## (100)-oriented orthorhombic Hf0.5Zr0.5O2 on amorphous SiO2, Zr atom (bonded to 6 O at 2.08 to 2.23 Å and 1 Cl at 2.52 Å; bonded to the added Cl; 1.5 Å into the orthorhombic Hf0.5Zr0.5O2 from the interface) at an O vacancy with added Cl (charge -1; 0.1 Å into the amorphous SiO2 from the interface) in a stack
HSE06 ΔSCF results
remark: atoms' shifts narrowly missed their lab check; one small model of the interface; the alloy is an ordered stand-in; includes a wider rearrangement of the stack; atoms move off their sites
core-level Zr 3d binding-energy shift (relative to the same atom without the defect): -0.33 eV